DFT results

[PBEsol] Si: silicon with 2 N and 1 H added, in charge state +1, structure 43b857: E − E_initial = -0.15 eV
[PBEsol] HfO2: monoclinic HfO2 with 1 Mg and 1 O added, in charge state +2, structure ecaf98: E − E_initial = -0.31 eV